compound, symmetry, system, functional, remark, energy relative to the P4/mmm ordering [meV atom⁻¹]
SnPbS₂, #166, -, HSEsol, doubtful: it includes the strain energy of another functional's geometry, 6.248
Mg₂CdZnO₄, #8, -, HSE06, doubtful: it includes the strain energy of another functional's geometry, -35.94
Mg3ZnO4, Imma, -, SevenNet-l3i5 (machine-learned potential), -, -1.121
Hf₂TaNbC₄, #99, -, PBEsol, doubtful: it includes the strain energy of another functional's geometry, 7.929
ScAlN₂, #166, -, LDA, doubtful: it includes the strain energy of another functional's geometry, -106.1
TiNbN₂, #166, -, MACE-MPA-0 (machine-learned potential), -, -38.36
Pb₃CdTe₄, #74, -, LDA, doubtful: it includes the strain energy of another functional's geometry, -5.536
Mg₄SSeTe₂, #99, -, PET-OMAD-S (machine-learned potential), -, -32.59
Sn₃PbSeS₃, #221, -, SevenNet-l3i5 (machine-learned potential), -, -7.820
Pb4SSe3, Imma, -, HSE06, doubtful: it includes the strain energy of another functional's geometry, -1.080
Nb2CN, R-3m, -, PBE, doubtful: it includes the strain energy of another functional's geometry, -40.71
ScGaN₂, #166, -, PET-OMAD-S (machine-learned potential), -, -58.90
HfNbC₂, #166, -, MACE-MPA-0 (machine-learned potential), -, -12.37
Li₂BrCl, #227, -, PBEsol+D3, doubtful: it includes the strain energy of another functional's geometry, -5.563
CsSnI₂Br, #74, Imma ordering, PBE, doubtful: it includes the strain energy of another functional's geometry, 2.233
CaMgO₂ (calcium magnesium dioxide), #166, -, revPBE+D3(BJ), doubtful: it includes the strain energy of another functional's geometry, -72.54
Cd3SnTe4, I4/mmm, -, PBE, doubtful, -8.067
Li2SrTaNbO7, I4mm, -, MACE-MPA-0 (machine-learned potential), -, -0.502
ZrNbN₂, #227, -, optB86b-vdW, doubtful: it includes the strain energy of another functional's geometry, -23.08